Calculated properties

formula & system & theory & remark & result \\
\hline
beta-Si3N4 (0001) (clean surface) & surface N atom (bonded to 2 Si; 0.2 Å below the surface's top heavy atom; one of 9 alike) & r2SCAN+rVV10 & the surface is metastable, as it has a lower form & minimum N–Si bond length 1.60 Å; maximum bond distance r_max(N–Si) 1.68 Å \\
Ta at the (11-22)[1-100] symmetric tilt grain boundary in hcp Ru & one solute atom per 0.95 nm² & DFT-r2SCAN & this method missed its lab check & minimum segregation energy over all sites, relative to a substitutional site in bulk Ru (negative if bound) -0.34 eV \\
low-density amorphous InGaZnO4 (5.24 g/cm³) & Ga atom (with a share of the trapped electrons; neighbours O at 1.84, 1.88 and 1.89 Å; nearest metal Zn at 2.56 Å; 1.67 Å from the defect) at an O vacancy holding one H (charge -1; as H on metal; the missing O was bonded to 1 Ga and 2 Zn; nearest metals Zn at 1.3 Å, Zn at 1.6 Å, Ga at 1.7 Å, In at 3.1 Å and Zn at 3.5 Å) & r2SCAN ΔSCF & not checked against measurements; a learned potential made the glass; metals trap two of the electrons, and in HSE06 such forms are almost never as stable as charge +1; without the cell's charged background, about 0.2 eV higher per unit of positive charge & Ga 2p BE shift vs. mean Ga BE of the defect-free film -0.77 eV \\
decomposition step of surface-bound cyclic C(CCH)CHCHCHCHCH to cyclic C(CCH)CCHCHCHCH plus adsorbed H on Mo(110) & - & harmonic transition-state theory on rev-vdW-DF2 & this method missed its lab check on barriers & log10(k_f/s⁻¹) at 200 °C 3.8; log10(k_f/s⁻¹) at 300 °C 5.4; log10(k_f/s⁻¹) at 400 °C 6.6; lg(k_rev/s⁻¹) at 300 °C, site-normalised, unit coverages 5.9; log10 of the reaction probability per gas-surface collision at 300 °C 0.0 \\
W at the Σ5 (310)[001] symmetric tilt grain boundary of Cu (fcc) & 1.24 solute atoms per nm² & RPBE & the same calculation in r2SCAN missed its lab check & lowest segregation energy E_seg,min with respect to the most stable solute site in bulk Cu (negative if bound) -0.45 eV \\
Si(100)-(2×1):Cl with Cl–Si–Si–Cl dimers & F atom (in F4Hf; bonded to Hf, and to Si of the surface) of reacted HfF4 (turned into ClF4Hf (with Cl from the slab, on Si)), coverage 0.85 per nm² & HSE06 ΔSCF on r2SCAN+rVV10 geometries & its lab check passed, but had no case like this; other products may be lower & F 1s binding energy (referenced to the vacuum level of the adsorbate-free surface, calibrated to one measured line) 691.92 eV \\
hydroxylated (-111) surface of monoclinic HfO2 with 2.3 terminal and 2.3 bridging OH groups per nm² & Al atom (bonded to 3 C, and to O of the surface) of intact adsorbed AlEt3, coverage 0.76 per nm² & HSE06 ΔSCF on r2SCAN+rVV10 geometries & not checked against measurements; a bond of the surface opens & Al 2p3/2 core-electron binding energy shift (ΔCEBE) from Al attached to 3 C in gaseous Al(C2H5)3 -1.60 eV \\
Rh(cod)Cp adsorbed on Rh(111) precovered with 5.1 O per nm² & 1.57 nm² cell, cod: 1,5-cyclooctadiene & rev-vdW-DF2 & - & net Bader charge of the adsorbate 0.34 e; work function change upon adsorption, ΔΦ -1.86 eV; wavenumber of the stiffest harmonic adsorbate mode 3119 cm-1 \\